Compound & Space group & Case & Method & Remark & Result \\
\hline
CO adsorbed on H-terminated Si(100)-(2×1) with one H per dimer atom & - & coverage 0.85 per nm², reacted: its C on 2 Si, inserted into a surface bond, and in the surface 1 Si-Si bond opened & HSE06-D3//r2SCAN+rVV10 & not checked against measurements; other products may be lower & reactive adsorption energy from the gas (negative if exothermic) -0.25 eV \\
Cl-covered Ge(111) & - & reaction Si2H6(g) + Cl* → SiH3* + SiH3Cl(g) (exchange with a surface group; the two bonds swap partners) at a surface Ge atom, 1.25 nm² cell & RPBE//r2SCAN+rVV10 & not checked against measurements & adsorption energy before reaction (negative if bound) 0.17 eV; reaction energy (from the separated reactants to the separated products) -0.52 eV \\
a-In–Ga–Zn–O with cation ratio In:Ga:Zn = 1:4:1 & - & O atom (bonded to 3 Ga at 1.87 to 1.93 Å), defect-free, quenched sample 2 & LAK on r2SCAN geometries & such values missed their lab check; a learned potential made the glass & quadrupole coupling C_Q of ¹⁷O 4.87 MHz \\
gaseous GeMe & - & name: methylgermanium & binary-encounter-Bethe (BEB) theory on Hartree-Fock orbitals with an ωB97M-V threshold & not checked against measurements & total electron-impact ionization cross section at 50 eV 7.50 Å²; total electron-impact ionization cross section at 70 eV 7.38 Å²; total electron-impact ionization cross section at 100 eV 6.77 Å²; total electron-impact ionization cross section at 200 eV 4.96 Å²; total electron-impact ionization cross section at 500 eV 2.74 Å²; total electron-impact ionization cross section at 1000 eV 1.62 Å² \\
ordered Sc0.125Al0.875N & Cm & boron substituting for aluminum, an ordered alloy, on the 4b site with 4 N neighbours at a mean 1.89 Å & r2SCAN with HSE06 band edges & a charge may not be stable; a further charge may be stable & highest stable charge 0.00 e; lowest stable charge -1 e \\
bare α-Al2O3(0001) & - & surface Al atom (bonded to 3 O, and to C of the adsorbate; 0.5 Å above the adsorbate-free surface's top heavy atom) beside reacted AlMe2(OiPr) (split into C4H10AlO (on Al and O) and CH3 (on Al)), coverage 0.73 per nm² & PBEsol ΔSCF on r2SCAN+rVV10 geometries & its lab check passed, but had no case like this; its calibration, in a metal, may not carry over; other products may be lower & core-level Al 2p3/2 binding energy (from the vacuum level of the adsorbate-free surface, calibrated to one measured line) 77.99 eV \\
initially clean Al(111) after adsorption of 4.8 Br atoms per nm² & - & removal of one surface atom as AlBr3(g), 0.83 nm² cell & r2SCAN+rVV10 & not checked against measurements; a rebuilt layer, which a real surface needn't reach; an upper bound & removal energy (at the easiest site found, with any ligands taken from the surface) 1.34 eV \\
*SiFI3 → *SiFI2 + *I on Mo3Si(110) (Si-terminated) & - & - & rev-vdW-DF2 & this method missed its lab check; the barrier may be too low, as DFT didn't follow the whole path & activation barrier from the adsorbed reactant 0.17 eV; energy of the transition state relative to the gas-phase reactant -2.20 eV \\
Mo(110) (clean surface) & - & ordered monolayer of the carboxylic acid C12H24O3 (R-COOH → RCOO* + ½ H2, R = 11-hydroxyundecyl), 4.77 molecules per nm², 1 per cell & optB88-vdW on rev-vdW-DF2 geometries & not checked against measurements; noisy by about 0.05 eV & work function of the uncoated surface 4.85 eV \\
initially bare β-Si3N4(10-10), after adsorbing 1.5 HF per nm² & - & 1.32 nm² cell & r2SCAN+rVV10 & a rebuilt layer, which a real surface needn't reach & highest occupied level of the slab's upper half (relative to vacuum) -5.45 eV; lowest unoccupied level of the slab's upper half (relative to vacuum) -3.06 eV \\
*SiICH3 → *CH3 + *SiI on the Si-terminated (10-12) facet of TaSi2 & - & - & RPBE//rev-vdW-DF2 & the surface itself rearranges & activation barrier from the adsorbed reactant 1.01 eV \\
aqueous [In(CHN4)(H2O)5]²⁺ & - & octahedral, singlet, ligand bound by 1 ring N; ligand, in any protonation state: tetrazolate & ωB97M-V/SMD//B3LYP-D4 with no outer waters & - & Wiberg bond order from In to the ligand's ring N 0.45; lowest Wiberg bond order from In to water 0.30; highest Wiberg bond order from In to water 0.32 \\
superlattice of alternating (111) layers of perovskite SrTiO3 and CaZrO3 & - & 2 and 2 cation planes in turn, stress-free, space group R3 & r2SCAN+rVV10 & not checked against measurements & share of O in the valence band edge 0.96; share of Ti in the conduction band edge 0.80; share of O in the conduction band edge 0.09; share of Zr in the conduction band edge 0.09 \\
the gas-phase dissociative ionization e⁻ + SiBrI2 → SiBrI⁺ + I + 2 e⁻ & - & - & B2GP-PLYP-D3(BJ)//ωB97X-D3(BJ) & not checked against measurements & thermochemical threshold energy at 0 K 10.41 eV \\
one Pt atom on suspended single-layer 1H-MoTe2 with two vertically aligned Te vacancies, one per face & - & - & RPBE on r2SCAN+rVV10 geometries & not checked against measurements; leaving the opening costs more & barrier to pass through the sheet from its deepest site 0.97 eV \\
the bcc Mo(110) / 4 atomic planes of Mo2N (fcc metal with ordered N in half of its octahedral holes)(001) / bcc Mo(110) junction & - & listed from the bottom up, matched at 8:3:8 surface cells, strained by up to 3.2%, each crystal's close-packed rows turned from the last one's by 8° then 8° & r2SCAN + Landauer transport & this method missed its lab check on sharp joins of pure metals; an idealized interface; a layer is distorted or partly rebuilt; a lower structure may exist & specific resistance 2.38 fΩ m²; mean electron reflection probability 73.4 %; Landauer conductance per area 0.3089 ×10¹⁵ S/m² \\